DFT results

Formula & Symmetry & Case & Functional & Remark & Result & measured \\
\hline
HgCdMgTe$_3$ & #20 & - & PBEsol+D3(BJ) & - & directionally averaged hole effective mass (harmonic mean) 0.187 m_0 & - \\
ZrS$_3$ & #63 & +1.5% axial strain along [001] at fixed cross-section & HSE06+D3 & - & effective mass of electrons 0.73 m_0 & - \\
PdAg$_3$La$_2$ & #25 & keeping the La$_2$Ag$_3$Ni lattice & AM05 & - & near-Fermi-level density of states (DOS, window half-width ≈ 0.2 eV) 0.744 states/eV per atom & - \\
Pd$_9$Fe$_2$Zr & #123 & - & PET-OMat-S (machine-learned potential) & - & lowest zone-centre optic mode frequency (negative when imaginary) 76.37 cm^-1 & - \\
Co7Al & Fm-3m & +1.6% biaxial strain in the (001) plane, other dimensions held & v2-sregTM & - & net magnetization 1.37 Bohr magnetons per atom & - \\
CdTe & #166 & - & r2SCAN+D3(BJ) & - & directionally averaged hole effective mass (harmonic mean) 0.418 m_0; Hill-averaged shear modulus G$_H$ 12.10 GPa; Hill-averaged Young's modulus 30.89 GPa; elastic stiffness c11 58.58 GPa; elastic stiffness c12 24.57 GPa & CdTe (F-43m): shear modulus = 14 GPa (polycrystal, 298 K), Young's modulus = 38.4 GPa; CdTe (zincblende, F-43m): hole mass = 0.66 m_e (77 K) \\
CTe$_2$ & #164 & - & SCAN+rVV10 & - & theoretical band gap 0.00 eV & - \\
Rb2MgHgF6 & Fm-3m & - & TPSSh & - & volume 16.1 Å^3/atom & - \\
ScLi$_3$As$_2$ & #164 & - & DFT-PBEsol & - & formation energy -0.93 eV atom⁻¹ & - \\
TaLaMg$_2$O$_6$ & #148 & - & DFT-PBEsol & - & elastic stiffness c33 267.1 GPa; elastic stiffness c44 73.72 GPa; Poisson's ratio ν$_H$ in the Hill approximation 0.285; polycrystalline longitudinal elastic wave velocity v$_l$ 6.599 km s⁻¹; transverse elastic wave velocity in the polycrystal 3.620 km s⁻¹; Debye temperature Θ$_D$ from the average sound velocity 514.0 K & - \\
Sn$_2$RuRhBa & #129 & - & DFT-PBEsol & - & volume 22.7 Å^3/atom & - \\
Y3Au2Ag3 & P-62m & - & SevenNet-l3i5 (machine-learned potential) & - & volume 23.2 Å^3/atom & - \\
BSiPN$_4$ & #146 & - & DFT-HSE06 & - & theoretical direct band gap 6.133 eV & - \\
Na$_2$CsSb & #160 & - & HSE12s & - & theoretical band gap 0.62 eV & - \\
Cd3Mg2Se3Te2 & R3m & at 4 GPa & DFT-HSE06 & - & theoretical band gap 0.00 eV & - \\
Zr5TaGe4 & P4/m & +1% biaxial strain in the (001) plane & DFT-r2SCAN & - & volume 19.1 Å^3/atom & - \\
SrBaSb & I4/mmm & - & vdW-DF-cx & doubtful: it includes the strain energy of another functional's geometry & formation energy -0.98 eV atom⁻¹ & - \\
AlNaTe$_2$ & #122 & - & optPBE-vdW & - & bulk modulus K 23 GPa & - \\
RhAgCuAl5 & P3m1 & - & DFT (LDA) & doubtful: it includes the strain energy of another functional's geometry & formation energy -0.31 eV atom⁻¹ & - \\
InCoZrMg & #216 & - & HSEsol & - & theoretical band gap 0.77 eV & - \\
Ge$_7$S$_5$SeTe & #160 & - & DFT-r2SCAN & - & directionally averaged hole effective mass (harmonic mean) 0.538 m_0 & - \\
TiGe$_2$ & #139 & keeping the MoGe$_2$ lattice & DFT-HSE06 & - & theoretical band gap 0.00 eV & unstrained TiGe2 (Fddd): band gap = 0 eV (metallic, no gap) \\
VCaSe$_3$ & #62 & - & DFT-HSE06 & - & formation energy -1.27 eV atom⁻¹ & - \\
Kr & Fm-3m & at 4 GPa & GW (G0W0 from HSE06) & - & theoretical direct band gap 11.47 eV & Kr (solid, Fm-3m) at ambient pressure: band gap = 11.61 eV \\
FeCo3Pt3 & Cm & - & MACE-MPA-0 (machine-learned potential) & without LO-TO splitting & highest phonon wavenumber at q = 0 (without LO–TO splitting) 221 cm^-1 & - \\
PtCo$_7$ & #225 & +3% isotropic strain within the (001) plane & rMGGAC & - & theoretical band gap 0.00 eV & - \\
ZnBeTe$_2$ & #115 & +0.75% isotropic strain within the (001) plane & DFT-PBEsol & - & theoretical direct band gap 1.948 eV & - \\
CoNi2Al8 & P-1 & - & DFT-r2SCAN & - & Debye temperature Θ$_D$ from the average sound velocity 517.4 K & - \\
Zn$_3$Be$_2$S$_4$Te & #160 & - & PET-OMAD-S (machine-learned potential) & - & elastic stiffness c44 32.85 GPa; Poisson's ratio ν$_H$ in the Hill approximation 0.286; polycrystalline longitudinal elastic wave velocity v$_l$ 5.461 km s⁻¹; transverse elastic wave velocity in the polycrystal 2.991 km s⁻¹; Debye temperature Θ$_D$ from the average sound velocity 373.5 K & - \\
In$_2$Sn$_3$Se$_3$Te$_3$ & #12 & - & DFT-PBEsol & - & near-Fermi-level density of states (DOS, window half-width ≈ 0.4 eV) 0.365 states/eV per atom & - \\
Cd$_3$Be$_2$SSe$_4$ & #119 & +3% biaxial strain in (001), no Poisson relaxation & DFT-HSE06 & - & theoretical direct band gap 1.928 eV; E$_{strained}$ − E$_{unstrained}$ 14.75 meV atom⁻¹; mean in-plane stress σ$_∥$ (positive = tensile) 3.435 GPa & - \\
Ag2SrO2 & P-3m1 & on the lattice of Na2SrO2 & DFT-PBEsol & - & bulk modulus K 110 GPa & - \\